DFT results

gas-phase fragmentation [CoBr(CO)₂]⁺ → [CoBr(CO)]⁺ + CO | ωB97M-V//ωB97X-D3(BJ) (remark: not checked against measurements) | dissociation energy at 0 K: 1.09 eV
wurtzite GaN (P63mc), vacancy of N, net spin 1 μB at charge +2 and 0 μB at charge +1 | HSE06 + one-dimensional multiphonon theory (remark: one charge is never the lowest (negative U); from an extrapolated curve; other routes probably dominate; such values missed their lab check badly, and real capture can be far faster) | direct multiphonon capture cross-section at 300 K (electron capture at charge +2): 1.8e-22 cm² | direct multiphonon capture cross-section at 150 K (electron capture at charge +2): 2.1e-24 cm² | direct multiphonon capture cross-section at 450 K (electron capture at charge +2): 8.3e-21 cm² | direct multiphonon capture coefficient at 300 K (electron capture at charge +2): 4.7e-15 cm³/s | activation energy of the capture cross-section near 300 K (electron capture at charge +2): 0.22 eV
diamond cubic Si (#227), Feᵢ-Hᵢ, charge +1, spin 1, about Cs symmetry, nucleus: Fe with 9 Si at 2.30 to 2.83 Å, part of the defect and with the most spin | DD-PBE0 on HSE06 geometries | net spin on the atom (in its Voronoi cell): 2.042 electrons
bare Al(111), surface Al atom (bonded to 9 Al, and to Ti of the adsorbate; level with the adsorbate-free surface's top heavy atom; one of 2 alike) beside intact adsorbed TiCl4, coverage 0.91 per nm² | RPBE ΔSCF on r2SCAN+rVV10 geometries (remark: its lab check passed, but had no case like this) | core-level Al 2p3/2 binding energy (from the Fermi level, calibrated to one measured line): 72.52 eV | core-level Al 2p3/2 binding-energy shift (relative to the substrate's own line): -0.12 eV
gas-phase bond fission of AlCl₂(NH₂) yielding AlCl(NH₂) + Cl | ωB97M-V//ωB97X-D3(BJ) (remark: not checked against measurements) | bond dissociation energy at 0 K: 5.18 eV
reaction Mo((CH3)3CN)(N(CH3)2)* → Mo((CH3)3CN)* + N(CH3)2* on Mo(321) | harmonic transition-state theory on RPBE//rev-vdW-DF2 | log10 of the backward rate constant in s⁻¹ (300 °C, per site at unit coverages): -1.6
α-Si3N4 (P31c), interstitial Au | DD-RSH-CAM (remark: a lower state may be missing; a further charge may be stable; this method missed its lab check) | highest stable charge: 1 e
a free monolayer of MoS2, with one top S in 16 missing | r2SCAN+rVV10 (remark: a thin slab's edges, which may be those of its other face) | valence band maximum relative to the vacuum level: -6.02 eV | conduction band minimum relative to the vacuum level: -4.85 eV
RhAl (#221), Ru_Al | RPBE + defect scattering theory (remark: not checked against measurements; it's magnetic in only some functionals) | residual resistivity in the dilute limit: 33.9 μΩ cm per at.%
the reaction Ru(acac)2* → Ru(acac)* + acac* on Ru(10-15), acac: acetylacetonate | harmonic transition-state theory on RPBE//rev-vdW-DF2 (remark: the barrier may be too low, as DFT didn't follow the whole path) | log10 of the forward rate constant in s⁻¹ (200 °C): 10.3 | log10 of the forward rate constant in s⁻¹ (300 °C): 10.7 | log10 of the forward rate constant in s⁻¹ (400 °C): 10.9 | log10 of the backward rate constant in s⁻¹ (300 °C, per site at unit coverages): 4.1
Cu (#225), manganese impurity atom on the (100) facet, substitutional Mn on a mid-terrace top-layer Cu site of unreconstructed vicinal (9 -1 1), 11.4 Å wide terraces, one Mn every 7.6 Å along the [011] step direction | r2SCAN+rVV10 on rescaled PBEsol geometries | magnetic moment of Mn: 4.2 μB
P2O5-SiO2 glass with an atomic ratio Si:P of 8:1 (model composition Si₃₂P₄O₇₄), reaction P-O + HCl → P-Cl + H-O of one molecule with one P-O bond, attack at P 4-fold coordinated by O, leaving O linked to 1 P and 1 Si with a 143° bond angle, one 1.58 Å bond chosen for low product energy | r2SCAN+rVV10 (remark: the glass is a bond-switching model) | calculated gap of the cell at Γ (before the molecule comes): 5.77 eV | calculated gap of the cell at Γ (with the molecule beside it, before it reacts): 5.08 eV | calculated gap of the cell at Γ (at the transition state): 3.68 eV | calculated gap of the cell at Γ (in the product): 5.82 eV
a-InGaO (In:Ga = 2:1), O atom (bonded to 3 In and 1 Ga; 3.88 Å from the defect) at an O vacancy (charge +2; the missing O was bonded to 3 In and 1 Ga; nearest metals Ga at 2.1 Å, In at 2.4 Å, In at 2.6 Å, Ga at 3.2 Å and In at 3.3 Å) | HSE06 on r2SCAN geometries (remark: such values missed their lab check; a learned potential made the glass) | quadrupole coupling C_Q of ¹⁷O: -1.26 MHz
Li and Ti co-doped wurtzite GaN (2.08% and 4.17% of cation sites, respectively), zero external stress, random alloy modelled by one Ga₄₅Ti₂LiN₄₈ SQS, no domain walls | DFT-PBEsol (remark: not checked against measurements) | piezoelectric constant e33: 0.80 C/m² | piezoelectric constant e31: -0.42 C/m² | piezoelectric constant e15: -0.27 C/m² | piezoelectric constant e31,f of a clamped film: -0.63 C/m²
baddeleyite-type HfO₂, Niᵢ, defect charge -1, electron spin 1/2, point symmetry ~C1 | DFT-HSE06 (remark: this charge is never the stable one) | net spin on all the Hf atoms: 0.17 electrons | net spin on all the Ni atoms: 0.66 electrons | net spin on all the O atoms: 0.17 electrons
gas-phase fragmentation of Bi(OH) into atomic bismuth and OH | ωB97M-V//ωB97X-D3(BJ) (remark: not checked against measurements) | bond dissociation energy at 0 K: 2.76 eV
gas-phase ligand exchange Cu(iPr-amd) + Al(CH3)3 → Cu(CH3) + Al(iPr-amd)(CH3)2, iPr-amd: N,N'-diisopropylacetamidinate | transition-state theory with Eckart tunneling on ωB97M-V//ωB97X-D3(BJ) (remark: not checked against measurements; in ωB97M-V at 300 °C it's limited by collisions, so only an upper bound; overstated, as the saddle lies below the reactants) | log10 of the rate constant in cm³ molecule⁻¹ s⁻¹ (100 °C, high-pressure limit): -9.5 | log10 of the rate constant in cm³ molecule⁻¹ s⁻¹ (200 °C, high-pressure limit): -9.5 | log10 of the rate constant in cm³ molecule⁻¹ s⁻¹ (300 °C, high-pressure limit): -9.4 | log10 of the rate constant in cm³ molecule⁻¹ s⁻¹ (400 °C, high-pressure limit): -9.4
Mg and Si co-doped wurtzite AlN (8.33% and 8.33% of cation sites, respectively), (0001) film, -1% biaxial strain, one Al₄₀Mg₄Si₄N₄₈ SQS | DFT-r2SCAN (remark: the same calculation in r2SCAN+rVV10 missed its lab check) | optical permittivity perpendicular to c: 4.18 | optical permittivity along c: 4.40
reaction cyclo[C(CHCH)CHCHCHCH]* → cyclo[C(CHC)CHCHCHCH]* + H* on Al-terminated RuAl(100) | harmonic transition-state theory on rev-vdW-DF2 (remark: this method missed its lab check on barriers) | log10 of the forward rate constant in s⁻¹ (200 °C): 3.5 | log10 of the forward rate constant in s⁻¹ (300 °C): 5.1 | log10 of the forward rate constant in s⁻¹ (400 °C): 6.3 | log10 of the backward rate constant in s⁻¹ (300 °C, per site at unit coverages): 10.9
gas-phase dissociation GaEt2Cl → GaEt2 + Cl | CCSD(T)//ωB97X-D3(BJ) (remark: not checked against measurements) | bond dissociation energy at 0 K: 4.74 eV
SiC (P63mc), S on Si's site at the quadruple Shockley stacking fault (4,4) on (0001), 4H polytype, Zhdanov numbers counted towards the Si face, charge 0 | r2SCAN (VASP) | Bader charge of S (on the site nearest the fault plane): 0.1 e | shortest S-C distance (on the site nearest the fault plane): 1.787 Å | displacement of S off its site (on the site nearest the fault plane): 0.59 Å | Bader charge of S (far from the fault): 0.3 e | shortest S-C distance (far from the fault): 1.805 Å | displacement of S off its site (far from the fault): 0.25 Å
cubic Y₂O₃ (#206), F_O, net charge -1 e | DFT-r2SCAN (remark: such values missed their lab check) | initial-state O 1s binding-energy shift from the perfect crystal (one atom 2.7 Å from the defect's centre): -0.50 eV | initial-state O 1s binding-energy shift from the perfect crystal (one atom 2.9 Å from the defect's centre, the lower in value of 2 sorts there): -0.48 eV | initial-state O 1s binding-energy shift from the perfect crystal (mean over 2 atoms 2.9 Å from the defect's centre, the higher in value of 2 sorts there): -0.39 eV | initial-state O 1s binding-energy shift from the perfect crystal (one atom 3.2 Å from the defect's centre): -0.19 eV | initial-state O 1s binding-energy shift from the perfect crystal (mean over 2 atoms 3.3 Å from the defect's centre): -0.20 eV | initial-state O 1s binding-energy shift from the perfect crystal (one atom 3.8 Å from the defect's centre): -0.43 eV
L12 Cu₃Au (#221) | TASK (remark: not checked against measurements) | product ρλ of resistivity and mean free path (constant mean free path): 8.83 ×10⁻¹⁶ Ω m²
amorphous InGaZnO₄ quenched at 270 K/ps, O atom (bonded to 2 In and 2 Ga; 2.79 Å from the defect) at an O vacancy (charge 0; the missing O was bonded to 2 In and 1 Ga; nearest metals In at 1.7 Å, In at 2.1 Å, Ga at 2.4 Å, Ga at 3.1 Å and Ga at 3.4 Å) | HSE06 on r2SCAN geometries (remark: such values missed their lab check; a learned potential made the glass; the structure isn't a minimum in HSE06) | quadrupole coupling C_Q of ¹⁷O: 2.18 MHz